Simulation summary

Compound & Case & Method & Remark & Result \\
\hline
Si(100)-(2×1), with one H on each dimer atom & O atom (in C2H4O2; bonded to H and C) of reacted acetic acid (inserted into a surface Si-Si bond), coverage 0.85 per nm² & r2SCAN+rVV10 & other products may be lower & internuclear distance of the oxygen-hydrogen bond 0.97 angstrom; internuclear distance of the oxygen-carbon bond 1.42 angstrom; vertical position with respect to the top non-H surface atom prior to adsorption 1.8 angstrom \\
non-crystalline Al2O3 carrying 7.2 fluorine atoms per nm² of surface & O atom (bonded to H and C; donating an H bond to F) of intact adsorbed acetylacetone (enol), θ = 0.90 nm⁻² & r2SCAN+rVV10 & one small patch, and a learned potential made the glass; the surface is metastable, as it has a lower form & internuclear distance of the oxygen-hydrogen bond 1.00 angstrom; internuclear distance of the oxygen-carbon bond 1.30 angstrom; H···F distance of the donated hydrogen bond 1.47 angstrom; vertical position with respect to the top non-H surface atom prior to adsorption 0.5 angstrom \\
gaseous 2,2,2-trifluoroethanol (CF3CH2OH) & O atom (bonded to H and C), gas phase, single molecule & r2SCAN+rVV10 & - & internuclear distance of the oxygen-hydrogen bond 0.96 angstrom; internuclear distance of the oxygen-carbon bond 1.40 angstrom \\
amorphous HfO2 with 6.7 OH groups/nm² & surface O atom (bonded to H and Hf, and to C of the adsorbate; donating an H bond to O; 0.4 Å below the adsorbate-free surface's top heavy atom) beside intact adsorbed MeCHO, θ = 0.84 nm⁻² & r2SCAN+rVV10 & one small patch, and a learned potential made the glass; a bond of the surface opens & internuclear distance of the oxygen-hydrogen bond 0.99 angstrom; internuclear distance of the oxygen-hafnium bond 2.35 angstrom; O(surface)-C(adsorbate) bond distance 1.45 angstrom; H···O distance of the donated hydrogen bond 1.73 angstrom \\